PbSnO2 (space group P4mm, tetragonal), sheet, 2L by LDA (remark: doubtful) => valence band maximum below the vacuum level 3.50 eV